Simulation summary

| Formula | Symmetry | System | Functional | Ionization potential [eV] |
|---|---|---|---|---|
| Ca$_2$AsH | P4/nmm | (100) face, 8.7-Å-thick slab | DFT-LDA | 3.2 |
| NiMgO$_3$ | R$\bar{3}$ | (0001) face, 4.5-Å-thick slab | rVV10 | 4.5 |
| K$_2$HOBr | P2$_1$/m | (010) face, 8.4-Å-thick slab | DFT-LDA | 5.2 |
| Ga$_4$BP$_5$ | R3m | (11$\bar{2}$0) face, 7.4-Å-thick slab | optB86b-vdW | 5.5 |
| Ca2H3Br | P-3m1 | (10-10) surface, 10.0 Å film | DFT-LDA | 3.6 |
| MgCs$_2$Br$_4$ | I4/mmm | (100) face, 8.0-Å-thick slab | DFT (PBEsol) | 5.4 |
| AuCs$_5$As$_2$ | R$\bar{3}$m | (11$\bar{2}$0) face, 15.3-Å-thick slab | hybrid DFT (HSE06) | 2.1 |
| RhGeTe | Pbca | (100) face, 9.5-Å-thick slab | hybrid DFT (HSE06) | 5.1 |